Computed values

compound  system  functional  remark  net spin within the atom's Voronoi cell [electrons]
ferroelectric orthorhombic hafnium oxide  Si_Hf-C_O associate, charge +1, spin 1/2, on the O site with 4 Hf at a mean 2.18 Å, about C1 symmetry, nucleus: Si with 3 O at 1.66 to 1.68 Å and 1 C at 1.85 Å, part of the defect, 1.85 Å from the atom with the most spin  r2SCAN on HSE06 geometries  the electron may be partly the host's own  0.019